[RPBE on r²SCAN+rVV10 geometries] shorted FeCAP made of (001)-oriented Pca21 Hf₀.₅Zr₀.₅O₂ and (111)-oriented, titanium-terminated TiN electrodes, 8 cation planes thick, ordered alloy, rock-salt TiN strained to fit the film, single domain, polarization counted from cubic fluorite, with Al in place of all the outermost cations and 1/2 O removed for each outermost cation at its top interface, polarized toward the top interface (remark: not checked against measurements; an interface reacted): out-of-plane electric field in the film (negative if it opposes the polarization) = -1.5 MV/cm
[PBEsol on r²SCAN+rVV10 geometries] shorted capacitor of polar (Pca21) Hf0.5Zr0.5O2 (001) on Ti-ended TiN(111) and under Ir(111), 8 cation planes thick, ordered alloy, rock-salt TiN and fcc Ir strained to fit the film, abrupt single-domain model, polarization counted from cubic fluorite, polarized away from the top interface (remark: not checked against measurements; the top electrode is strained by up to 6.9%; the film became distorted at an interface): out-of-plane electric field in the film (negative if it opposes the polarization) = -8.1 MV/cm
[LDA on r²SCAN+rVV10 geometries] a shorted capacitor of polar (Pca21) Hf0.5Zr0.5O2 (001) between Si-ended CoSi2(001) electrodes, 8 cation planes thick, ordered alloy, fluorite-type CoSi2 strained to fit the film, abrupt single-domain model, polarization counted from cubic fluorite, with 1/2 O added for each outermost cation at its top interface, polarized away from the top interface (remark: not checked against measurements; the electrode is strained by up to 5.1%): out-of-plane electric field in the film (negative if it opposes the polarization) = -4.1 MV/cm
[TASK on r²SCAN+rVV10 geometries] a shorted capacitor of wurtzite Al0.67Sc0.33N (0001) between Pt(111) electrodes, 8 cation planes thick, ordered alloy with zigzag chains of the rarer cation, fcc Pt strained to fit the film, abrupt single-domain model, with Sc in place of all the outermost cations at its top interface, polarized away from the top interface (remark: not checked against measurements): out-of-plane electric field in the film (negative if it opposes the polarization) = -0.8 MV/cm
[r²SCAN+rVV10] shorted metal-ferroelectric-metal structure of Pca2_1 HfO₂(001) with Mo(110) as top and bottom electrodes, single-domain, abrupt, 8 cation planes, bcc Mo strained to the film, polarization zero at cubic fluorite, top interface: 1/2 O out and 1/2 N in per outermost cation, polarization pointing at the top interface (remark: not checked against measurements): out-of-plane electric field in the film (negative if it opposes the polarization) = -1.7 MV/cm
[LDA on r²SCAN+rVV10 geometries] a shorted capacitor of polar (Pca21) Hf0.5Zr0.5O2 (001) between TaC(001) electrodes, 8 cation planes thick, ordered alloy, rock-salt TaC strained to fit the film, abrupt single-domain model, polarization counted from cubic fluorite (remark: not checked against measurements; the electrode is strained by up to 5.3%): out-of-plane electric field in the film (negative if it opposes the polarization) = -8.0 MV/cm
[RPBE on r²SCAN+rVV10 geometries] wurtzite ZnO(0001) capacitor with shorted NiAl(110) electrodes, 8 cation layers thick, CsCl-type NiAl strained to match the film, abrupt interfaces, single domain (remark: not checked against measurements; carriers spilled into the film in r2SCAN+rVV10, so barriers and fields reflect a pinned band edge, not the interface): out-of-plane electric field in the film (negative if it opposes the polarization) = 5.4 MV/cm
[PBEsol on r²SCAN+rVV10 geometries] a shorted capacitor of polar (Pca21) HfO2 (111) between Ru(0001) electrodes, 6 cation planes thick, hcp Ru strained to fit the film, abrupt single-domain model, polarization counted from cubic fluorite, with 1/2 O added for each outermost cation at its top interface, polarized away from the top interface (remark: not checked against measurements): out-of-plane electric field in the film (negative if it opposes the polarization) = -2.0 MV/cm
[LDA on r²SCAN+rVV10 geometries] MFM capacitor at 0 V (ferroelectric: Pca21 Hf₀.₅Zr₀.₅O₂ (111), both electrodes: Rh (111)), 6 cation planes thick, ordered alloy, fcc Rh strained to fit the film, abrupt single-domain model, polarization counted from cubic fluorite, with 1/2 F added for each outermost cation at its top interface, polarized away from the top interface (remark: not checked against measurements): out-of-plane electric field in the film (negative if it opposes the polarization) = 0.5 MV/cm
[LDA on r²SCAN+rVV10 geometries] shorted FeCAP made of (001)-oriented Pca21 Hf₀.₅Zr₀.₅O₂ and (100)-oriented, oxygen-terminated IrO₂ electrodes, 8 cation planes thick, ordered alloy, rutile IrO2 strained to fit the film, abrupt single-domain model, polarization counted from cubic fluorite, with 1/2 O removed and 1/2 F added for each outermost cation at its top interface, polarized toward the top interface (remark: not checked against measurements; an electrode reconstructed; the film became distorted at an interface): out-of-plane electric field in the film (negative if it opposes the polarization) = -9.1 MV/cm
[r²SCAN+rVV10] shorted FeCAP made of (001)-oriented Pca21 Hf₀.₅Zr₀.₅O₂ and (111)-oriented, tantalum-terminated TaN electrodes, 8 cation planes thick, ordered alloy, rock-salt TaN strained to fit the film, abrupt single-domain model, polarization counted from cubic fluorite, with 1/2 O added and 1/2 H added for each outermost cation at its top interface, polarized away from the top interface (remark: not checked against measurements; an electrode reconstructed): out-of-plane electric field in the film (negative if it opposes the polarization) = 8.5 MV/cm
[LDA on r²SCAN+rVV10 geometries] short-circuited metal-insulator-metal stack (metal: Mo(110), insulator: wurtzite Al₀.₆₇Sc₀.₃₃N(0001)), 8 cation planes thick, ordered alloy with zigzag chains of the rarer cation, bcc Mo strained to fit the film, abrupt single-domain model, with 1/3 N added for each outermost cation at its top interface, polarized toward the top interface (remark: not checked against measurements): out-of-plane electric field in the film (negative if it opposes the polarization) = 2.7 MV/cm